Task: estimate the r2SCAN+rVV10 result for the Mn2TiO6(10-10) surface (P-31m, #162) (slab thickness = 16.5 Å) (remark: not the ground state).
Answer: net moment 0.67 μB per atom

Q: What does SevenNet-0 (machine-learned potential) give for InAg5Sr (I-4m2, #119)?
A: The lowest optical phonon at the zone centre (negative if imaginary) is 52.72 cm⁻¹.